B4SbAs3 in P-43m by PET-MAD-S 1.6 (machine-learned potential) => energy of mixing from BAs and BSb in the F-43m structure 46.33 meV/atom